Task: estimate the r2SCAN on HSE06 geometries result for Al on Si's site next to interstitial H in β-Si3N4 in P63/m (charge -1, spin 1/2, about Cs symmetry, nucleus: N with 2 Si at 1.70 Å and 1 Al at 1.84 Å, 2.37 Å from the atom with the most spin) (remark: this charge is never the stable one; the sign means little, as η is near 1).
Answer: ¹⁴N quadrupole coupling constant e²qQ/h -1.48 MHz